First-principles data

[DFT-r2SCAN] Nb6PdAu (Pm-3, No. 200), wavelength: 633, thickness: 10: average C_abs/V of a small sphere in water (λ = 700–1350 nm) = 2.8 μm² per μm³, ⟨ε2^inter⟩ (λ = 800–2500 nm) = 77.1